DFT results

HSE06 gives the (In_Hf–V_O) defect complex in monoclinic HfO2 (P2_1/c) (charge +2, spin 1/2, on the O site with 3 Hf at a mean 2.08 Å, about C1 symmetry, nucleus: O with 2 Hf at 2.19 to 2.27 Å, 1 In at 2.20 Å and 1 O at 2.50 Å, with the most spin) a PAW-sphere p spin population of the atom of 0.635 electrons.